Computed values

| Formula | Symmetry | Theory | Result |
|---|---|---|---|
| HfNb2Ta6C6 | Immm, No. 71 | GGA-PBEsol | near-Fermi-level density of states (DOS, window half-width ≈ 0.4 eV) 0.424 states/eV per atom |
| Fe5Si2Ge | I4/mmm | PBEsol+DMFT | largest screened d-shell local moment in the paramagnetic phase 2.259 μ_B; maximum instantaneous local moment of a d shell 2.537 μ_B |
| Cu2SnS2Te | Imm2, No. 44 | WC | V/N 22.5 Å³ per atom |
| Li2Tl2SiS6 | Cc, No. 9 | HSE06 | mean Tl-site bond distance (CN = 4) 2.548 Å |